Ru(acac)3 on RuAl(110) with a mixed Al/Ru termination, acac: acetylacetonate by detailed balance with unit sticking on r2SCAN+rVV10//rev-vdW-DF2 (remark: the same calculation in rev-vdW-DF2 missed its lab check on binding energies; the slab's lower magnetic state isn't used) => log10 of the desorption rate constant in s⁻¹ (200 °C) -24.6, log10 of the desorption rate constant in s⁻¹ (300 °C) -16.4, log10 of the desorption rate constant in s⁻¹ (400 °C) -10.6
SiHI3 adsorbed on Si-terminated HfSi(210) (axes b < c < a) by detailed balance with unit sticking on r2SCAN+rVV10//rev-vdW-DF2 (remark: the same calculation in rev-vdW-DF2 missed its lab check on binding energies; an adsorbate has partly split; some starts fell apart, so it may be short-lived) => log10 of the desorption rate constant in s⁻¹ (200 °C) -9.0, log10 of the desorption rate constant in s⁻¹ (300 °C) -4.5, log10 of the desorption rate constant in s⁻¹ (400 °C) -1.4
cyclo[CH2CH2CH2CH2CH2CH2CHCH] adsorbed on an Al/Cu-terminated η2-CuAl(001) slab (axes b < c < a) by detailed balance with unit sticking on rev-vdW-DF2 (remark: this method missed its lab check on binding energies) => log10 of the desorption rate constant in s⁻¹ (200 °C) 3.7, log10 of the desorption rate constant in s⁻¹ (300 °C) 6.2, log10 of the desorption rate constant in s⁻¹ (400 °C) 7.9
ZrBr4 adsorbed on Al-terminated D023-ZrAl3(110) by detailed balance with unit sticking on r2SCAN+rVV10//rev-vdW-DF2 (remark: the same calculation in rev-vdW-DF2 missed its lab check on binding energies) => log10 of the desorption rate constant in s⁻¹ (200 °C) -10.0, log10 of the desorption rate constant in s⁻¹ (300 °C) -5.2, log10 of the desorption rate constant in s⁻¹ (400 °C) -1.9
Cu(dmap)2 adsorbed on Al/Cu-terminated θ-CuAl2(101), dmap: 1-dimethylamino-2-propoxide by detailed balance with unit sticking on RPBE//rev-vdW-DF2 (remark: the same calculation in rev-vdW-DF2 missed its lab check on binding energies; a bond is so stretched that an adsorbate may be little more than its pieces; some starts fell apart, so it may be short-lived) => log10 of the desorption rate constant in s⁻¹ (200 °C) -6.1, log10 of the desorption rate constant in s⁻¹ (300 °C) -1.9, log10 of the desorption rate constant in s⁻¹ (400 °C) 1.0
CH2CO on the (100) surface of rhodium by detailed balance with unit sticking on RPBE//rev-vdW-DF2 (remark: the same calculation in rev-vdW-DF2 missed its lab check on binding energies) => log10 of the desorption rate constant in s⁻¹ (200 °C) 5.8, log10 of the desorption rate constant in s⁻¹ (300 °C) 7.9, log10 of the desorption rate constant in s⁻¹ (400 °C) 9.4
CH2CHCHCH2 adsorbed on Si-terminated hexagonal MoSi2(10-11) by detailed balance with unit sticking on optB88-vdW//rev-vdW-DF2 (remark: the same calculation in rev-vdW-DF2 missed its lab check on binding energies) => log10 of the desorption rate constant in s⁻¹ (200 °C) 2.6, log10 of the desorption rate constant in s⁻¹ (300 °C) 5.3, log10 of the desorption rate constant in s⁻¹ (400 °C) 7.2
CH2CHCCH adsorbed on the Si/Ti termination of Ti5Si3(0001) by detailed balance with unit sticking on r2SCAN+rVV10//rev-vdW-DF2 (remark: the same calculation in rev-vdW-DF2 missed its lab check on binding energies; run without spin, with rev-vdW-DF2's change with spin added; the program warned about an electronic state) => log10 of the desorption rate constant in s⁻¹ (200 °C) -33.1, log10 of the desorption rate constant in s⁻¹ (300 °C) -24.0, log10 of the desorption rate constant in s⁻¹ (400 °C) -17.6
CH3 adspecies on the Al termination of NiAl(100) by detailed balance with unit sticking on r2SCAN+rVV10//rev-vdW-DF2 (remark: the same calculation in rev-vdW-DF2 missed its lab check on binding energies) => log10 of the desorption rate constant in s⁻¹ (200 °C) -11.1, log10 of the desorption rate constant in s⁻¹ (300 °C) -6.5, log10 of the desorption rate constant in s⁻¹ (400 °C) -3.3
HMe-amd adsorbed on Al-terminated Ni2Al3(10-11), HMe-amd: N,N'-dimethylacetamidine by detailed balance with unit sticking on RPBE//rev-vdW-DF2 (remark: the same calculation in rev-vdW-DF2 missed its lab check on binding energies) => log10 of the desorption rate constant in s⁻¹ (200 °C) 7.3, log10 of the desorption rate constant in s⁻¹ (300 °C) 9.5, log10 of the desorption rate constant in s⁻¹ (400 °C) 11.1
SiF2 adsorbed on Ir(100) by detailed balance with unit sticking on rev-vdW-DF2 (remark: this method missed its lab check on binding energies) => log10 of the desorption rate constant in s⁻¹ (200 °C) -18.0, log10 of the desorption rate constant in s⁻¹ (300 °C) -11.9, log10 of the desorption rate constant in s⁻¹ (400 °C) -7.7